First-principles data

- InGaZnO4 with an amorphous structure, O atom (neighbours Ga at 1.86 Å (which has 4 O), Zn at 2.02 Å (4 O), In at 2.19 Å (5 O), In at 2.26 Å (6 O); 2.57 Å from the defect) at an O vacancy (charge 0; the missing O was bonded to 2 In, 1 Ga and 1 Zn; nearest metals In at 2.1 Å, Zn at 2.2 Å, In at 2.3 Å, Ga at 2.4 Å and Zn at 3.3 Å), 1 eV broadening, energy scale calibrated to ZnO's measured peak: r2SCAN with a full core hole (remark: not checked against measurements; a learned potential made the glass) σ_peak (O K-edge absorption, 1st of 2 peaks) 1.05 Mb, O K-edge XAS peak cross-section (peak 2 of 2) 0.69 Mb
- amorphous mixed oxide of indium, gallium and zinc in the atomic proportions 2:1:1, O atom (neighbours In at 2.13 Å (which has 5 O), In at 2.16 Å (5 O), Ga at 2.20 Å (5 O), In at 2.33 Å (5 O); 2.44 Å from the defect) at an O vacancy (charge +2; the missing O was bonded to 4 In; nearest metals In at 2.1 Å, In at 2.5 Å, In at 2.6 Å, In at 2.7 Å and Zn at 3.6 Å), 1 eV broadening, energy scale calibrated to ZnO's measured peak: r2SCAN with a full core hole (remark: not checked against measurements; a learned potential made the glass) σ_peak (O K-edge absorption, 1st of 3 peaks) 1.02 Mb, O K-edge XAS peak cross-section (peak 2 of 3) 0.52 Mb, O K-edge NEXAFS cross section at the 3rd of 3 maxima 0.70 Mb
- non-crystalline In-Zn oxide of metal composition In:Zn = 1:1, O atom (of a hydroxyl; neighbours Zn at 2.04 Å (which has 4 O), In at 2.21 Å (6 O), In at 2.25 Å (6 O); H at 1.008 Å; 1.01 Å from the defect) at interstitial H (charge +1; as a hydroxyl; nearest metals In at 2.3 Å, Zn at 2.5 Å, In at 2.6 Å, In at 2.6 Å and In at 2.9 Å), 1 eV broadening, energy scale calibrated to ZnO's measured peak: LAK with a full core hole on r2SCAN geometries (remark: not checked against measurements; a learned potential made the glass) σ_peak (O K-edge absorption, 1st of 2 peaks) 1.27 Mb, O K-edge XAS peak cross-section (peak 2 of 2) 1.29 Mb
- amorphous In-Zn oxide (In:Zn = 1:3), O atom (neighbours Zn at 1.91 Å (which has 4 O), Zn at 1.91 Å (4 O), Zn at 1.94 Å (4 O), Zn at 2.05 Å (5 O)), defect-free, quenched sample 4, 1 eV broadening, energy scale calibrated to ZnO's measured peak: LAK with a full core hole on r2SCAN geometries (remark: not checked against measurements; a learned potential made the glass) σ_peak (O K-edge absorption, 1st of 3 peaks) 0.96 Mb, O K-edge XAS peak cross-section (peak 2 of 3) 1.01 Mb, O K-edge NEXAFS cross section at the 3rd of 3 maxima 0.45 Mb
- amorphous mixed oxide of indium, gallium and zinc in the atomic proportions 2:2:1, O atom (of a hydroxyl; neighbours Ga at 1.96 Å (which has 5 O), In at 2.37 Å (5 O), In at 2.40 Å (6 O); H at 0.976 Å; 0.98 Å from the defect) at interstitial H (charge +1; as a hydroxyl; nearest metals Ga at 2.4 Å, In at 2.6 Å, In at 2.7 Å, In at 3.0 Å and Ga at 3.3 Å), 1 eV broadening, energy scale calibrated to ZnO's measured peak: LAK with a full core hole on r2SCAN geometries (remark: not checked against measurements; a learned potential made the glass; includes a lasting rearrangement of the glass) σ_peak (O K-edge absorption, 1st of 3 peaks) 2.01 Mb, O K-edge XAS peak cross-section (peak 2 of 3) 0.67 Mb, O K-edge NEXAFS cross section at the 3rd of 3 maxima 0.49 Mb
- In2O3 with an amorphous structure, O atom (neighbours In at 2.14 Å (which has 5 O), In at 2.16 Å (5 O), In at 2.18 Å (6 O), In at 2.24 Å (5 O)), defect-free, quenched sample 1, 1 eV broadening, energy scale calibrated to ZnO's measured peak: r2SCAN with half a core hole (remark: not checked against measurements; a learned potential made the glass) σ_peak (O K-edge absorption, 1st of 4 peaks) 1.08 Mb, O K-edge XAS peak cross-section (peak 2 of 4) 1.03 Mb, O K-edge NEXAFS cross section at the 3rd of 4 maxima 0.43 Mb, peak absorption cross section σ_peak at the oxygen K edge (4th peak out of 4) 0.37 Mb
- amorphous mixed oxide of indium, gallium and zinc in the atomic proportions 1:1:2, O atom (neighbours Ga at 1.89 Å (which has 4 O), Zn at 1.97 Å (4 O), Zn at 2.01 Å (4 O), Zn at 2.04 Å (4 O); 2.21 Å from the defect) at an O vacancy (charge +2; the missing O was bonded to 2 Ga and 1 Zn; nearest metals Ga at 1.7 Å, Zn at 1.9 Å, Ga at 1.9 Å, Zn at 3.3 Å and In at 3.3 Å), 1 eV broadening, energy scale calibrated to ZnO's measured peak: LAK with a full core hole on r2SCAN geometries (remark: not checked against measurements; a learned potential made the glass; the structure isn't a minimum in HSE06; includes a lasting rearrangement of the glass) σ_peak (O K-edge absorption, 1st of 2 peaks) 1.42 Mb, O K-edge XAS peak cross-section (peak 2 of 2) 0.37 Mb
- amorphous In-Ga-Zn oxide (In:Ga:Zn = 1:3:2), O atom (of a hydroxyl; neighbours Ga at 1.91 Å (which has 4 O), Ga at 1.95 Å (4 O); H at 0.993 Å; 0.99 Å from the defect) at interstitial H (charge +1; as a hydroxyl; nearest metals Ga at 2.4 Å, Ga at 2.5 Å, Ga at 2.5 Å, Ga at 2.7 Å and In at 3.2 Å), 1 eV broadening, energy scale calibrated to ZnO's measured peak: LAK with a full core hole on r2SCAN geometries (remark: not checked against measurements; a learned potential made the glass) σ_peak (O K-edge absorption, 1st of 2 peaks) 0.94 Mb, O K-edge XAS peak cross-section (peak 2 of 2) 1.72 Mb